Simulation summary

At the r2SCAN meta-GGA level, triclinic CaLa$_7$Y$_4$ (P-1) shows an average QTAIM charge of Ca of 1.03 e, an average QTAIM charge of La of -0.14 e and an average QTAIM charge of Y of 0.00 e.

At the r2SCAN meta-GGA level, tetragonal ThMn$_{12}$ (I-4m2) shows an average QTAIM charge of Th of 1.47 e and an average QTAIM charge of Mn of -0.12 e.

According to r2SCAN meta-GGA, orthorhombic La$_6$Ag$_5$Al (Cmmm) has an average QTAIM charge of La of 1.28 e, an average QTAIM charge of Ag of -1.29 e and an average QTAIM charge of Al of -1.20 e.

At the r2SCAN meta-GGA level, tetragonal BaCo$_6$As$_4$ (I4/mmm) shows an average QTAIM charge of Ba of 1.26 e, an average QTAIM charge of Co of 0.13 e and an average QTAIM charge of As of -0.51 e.